First-principles data

ZrNbTiN3 (P6322) was studied in rSCAN, where its formation energy equals -1.46 eV per atom.
In5Sb3As2 (C2) was studied in PET-OMAD-S (machine-learned potential), where its formation energy equals -0.12 eV per atom.